First-principles data

When Rh(CH3C(O)CHC(CH2)O)(C2H4)2 adsorbed on Rh(211) is calculated with rev-vdW-DF2, the shortest bond from adsorbate Rh to surface Rh is 2.60 Å, the shortest bond from adsorbate C to surface Rh is 2.10 Å, the shortest bond from adsorbate H to surface Rh is 1.89 Å, the shortest bond from adsorbate O to surface Rh is 2.01 Å, the longest Rh-C bond length within the adsorbate is 2.13 Å and the longest C-C bond length within the adsorbate is 1.51 Å.